We ran r2SCAN meta-GGA on LuOF (P21/c) and found that its volumetric mass density is 8.736 g/cm³, its avg. NN distance r_NN is 2.200 angstrom, its cell length a is 5.471 angstrom, its length of lattice vector b is 5.394 angstrom, its cell length c is 5.490 angstrom and its ∠(a, c) of the conventional cell is 99.87 degrees.

When scheelite-type BaWO₄ is calculated with r2SCAN meta-GGA, the volumetric mass density is 6.332 g/cm³, the avg. NN distance r_NN is 1.944 angstrom, the cell length a is 5.644 angstrom, the cell length c is 12.68 angstrom and the average distance from Ba to its 8 nearest neighbors is 2.768 angstrom. When it is measured, the density is 6.4 g/cm³ (tetragonal) and a = 5.64, c = 12.7 Å (tetragonal).

We ran r2SCAN meta-GGA on ScNb₂B₆ (P6/mmm) and found that its volumetric mass density is 5.823 g/cm³, its avg. NN distance r_NN is 2.010 angstrom, its cell length a is 5.375 angstrom, its cell length c is 3.370 angstrom and its mean Sc-site bond distance (CN = 12) is 2.462 angstrom.

When ordered Mg₀.₅Hg₀.₅SnS₂ (P2/m) is calculated with DFT (PBEsol), the volumetric mass density is 5.733 g/cm³, the avg. NN distance r_NN is 2.716 angstrom, the cell length a is 6.721 angstrom, the length of lattice vector b is 3.917 angstrom, the cell length c is 6.929 angstrom and the ∠(a, c) of the conventional cell is 110.3 degrees.

When ordered PbSe₀.₂₅S₀.₅Te₀.₂₅ (Pmmm) is calculated with HSE06 hybrid DFT, the volumetric mass density is 7.748 g/cm³, the avg. NN distance r_NN is 3.053 angstrom, the cell length a is 4.356 angstrom, the length of lattice vector b is 6.205 angstrom, the cell length c is 8.718 angstrom and the mean Pb-site bond distance (CN = 6) is 3.089 angstrom.

When ZnGa₂Te₄ (R3̄m) is calculated with r2SCAN+D3(BJ), the volumetric mass density is 5.704 g/cm³, the avg. NN distance r_NN is 2.619 angstrom, the cell length a is 4.166 angstrom, the cell length c is 41.55 angstrom and the mean Zn-site bond distance (CN = 6) is 2.803 angstrom. Measurements on ZnGa2Te4 (phase not stated) find a density of 5.67 g/cm³ (structure assignment uncertain).

We ran r2SCAN meta-GGA on Zr₄CO₃ (Pm3̄m) and found that its volumetric mass density is 7.212 g/cm³, its avg. NN distance r_NN is 2.304 angstrom, its cell length a is 4.608 angstrom, its average distance from C to its 6 nearest neighbors is 2.304 angstrom and its average distance from O to its 6 nearest neighbors is 2.304 angstrom.

We ran r2SCAN meta-GGA on Hf₅Mg (P4/mmm) and found that its volumetric mass density is 11.30 g/cm³, its avg. NN distance r_NN is 3.111 angstrom, its cell length a is 3.133 angstrom, its cell length c is 13.72 angstrom and its mean Mg-site bond distance (CN = 12) is 3.225 angstrom.

When MgCd₂Sn (P4/mmm) is calculated with r2SCAN meta-GGA, the volumetric mass density is 6.756 g/cm³, the avg. NN distance r_NN is 3.123 angstrom, the cell length a is 4.417 angstrom, the cell length c is 4.634 angstrom and the mean Cd-site bond distance (CN = 12) is 3.175 angstrom.

When MgZn₂O₃ (P3̄m1) is calculated with r2SCAN meta-GGA, the volumetric mass density is 5.853 g/cm³, the avg. NN distance r_NN is 2.117 angstrom, the cell length a is 3.008 angstrom, the cell length c is 7.350 angstrom and the d_min(Zn–any atom) is 2.135 angstrom.

We ran HSE06 hybrid DFT on NaIrS2 (P3m1) and found that its volumetric mass density is 5.976 g/cm³, its avg. NN distance r_NN is 2.469 angstrom, its cell length a is 3.646 angstrom, its cell length c is 6.743 angstrom and its first-shell ⟨d⟩ at the Na site is 2.690 angstrom.

We ran r2SCAN meta-GGA on MgYNi₂Bi₂ (P3̄m1) and found that its volumetric mass density is 8.897 g/cm³, its avg. NN distance r_NN is 2.746 angstrom, its cell length a is 4.450 angstrom, its cell length c is 7.059 angstrom and its mean Y-site bond distance (CN = 14) is 3.358 angstrom.

We ran HSE06 hybrid DFT on FeSi-type RuSi (P213) (+1% uniaxial strain along [110]) and found that its volumetric mass density is 8.309 g/cm³, its avg. NN distance r_NN is 2.364 angstrom, its minimum first-shell coordination distance d_min of Si is 2.359 angstrom, its longest Si bond length in the first coordination shell is 2.943 angstrom and its average transverse strain is -0.256 %. Experiment gives unstrained RuSi (cubic, T^4, P213) a density of 8.3 g/cm³.

We ran DFT (PBEsol) on GdYBi (I4/mmm) and found that its volumetric mass density is 8.886 g/cm³, its avg. NN distance r_NN is 3.136 angstrom and its average distance from Gd to its 8 nearest neighbors is 3.209 angstrom.

We ran r2SCAN meta-GGA on Mg₃HfTi₂Zr₃Pd₃ (Cmm2) and found that its volumetric mass density is 6.829 g/cm³, its avg. NN distance r_NN is 2.787 angstrom, its cell length a is 4.523 angstrom, its length of lattice vector b is 13.59 angstrom, its cell length c is 7.440 angstrom and its average distance from Hf to its 13 nearest neighbors is 3.007 angstrom.

When PdIn (Pm3̄m) (-0.8% uniaxial strain along [110]) is calculated with r2SCAN meta-GGA, the volumetric mass density is 10.56 g/cm³, the avg. NN distance r_NN is 2.819 angstrom, the minimum first-shell coordination distance d_min of In is 2.819 angstrom, the longest In bond length in the first coordination shell is 2.836 angstrom and the average transverse strain is 0.314 %.

When LaSeF (R3̄m) is calculated with r2SCAN meta-GGA, the volumetric mass density is 5.189 g/cm³, the avg. NN distance r_NN is 2.749 angstrom, the cell length a is 4.329 angstrom, the cell length c is 28.03 angstrom and the mean Se-site bond distance (CN = 4) is 3.000 angstrom.

We ran r2SCAN meta-GGA on HgCd3S2Se2 (R3m) and found that its volumetric mass density is 7.226 g/cm³, its avg. NN distance r_NN is 2.775 angstrom, its cell length a is 3.948 angstrom, its cell length c is 38.80 angstrom and its mean Hg-site bond distance (CN = 6) is 2.822 angstrom.

When Mg3ZnSe2Te2 (R3m) is calculated with r2SCAN meta-GGA, the volumetric mass density is 3.994 g/cm³, the avg. NN distance r_NN is 2.609 angstrom, the cell length a is 4.326 angstrom, the cell length c is 42.44 angstrom and the mean Mg-site bond distance (CN = 4) is 2.653 angstrom.

When Hf3MoC4 (Cmmm) is calculated with r2SCAN meta-GGA, the volumetric mass density is 11.91 g/cm³, the avg. NN distance r_NN is 2.260 angstrom, the cell length a is 6.466 angstrom, the length of lattice vector b is 9.103 angstrom, the cell length c is 3.219 angstrom and the mean Mo-site bond distance (CN = 6) is 2.244 angstrom.

When LaCuGe₃ (I4mm) is calculated with r2SCAN meta-GGA, the volumetric mass density is 7.086 g/cm³, the avg. NN distance r_NN is 2.614 angstrom, the cell length a is 4.578 angstrom, the cell length c is 9.399 angstrom and the mean Cu-site bond distance (CN = 5) is 2.477 angstrom.

When ordered Mg₀.₅Hg₀.₅GeAs₁.₅P₀.₅ (P1) is calculated with r2SCAN meta-GGA, the volumetric mass density is 5.363 g/cm³, the avg. NN distance r_NN is 2.430 angstrom, the cell length a is 5.878 angstrom, the length of lattice vector b is 5.931 angstrom, the cell length c is 6.929 angstrom and the mean Ge-site bond distance (CN = 4) is 2.416 angstrom.

We ran r2SCAN meta-GGA on CdZn₅Te₆ (Pmm2) and found that its volumetric mass density is 5.632 g/cm³, its avg. NN distance r_NN is 2.662 angstrom, its cell length a is 4.372 angstrom, its length of lattice vector b is 13.15 angstrom, its cell length c is 6.181 angstrom and its mean Te-site bond distance (CN = 4) is 2.681 angstrom.

When Ta5Nb3Se4 (I4mm) is calculated with r2SCAN+D3(BJ), the volumetric mass density is 11.12 g/cm³, the avg. NN distance r_NN is 2.709 angstrom, the cell length a is 4.765 angstrom, the cell length c is 19.73 angstrom, the average distance from Ta to its 13 nearest neighbors is 3.000 angstrom and the average distance from Nb to its 13 nearest neighbors is 2.991 angstrom.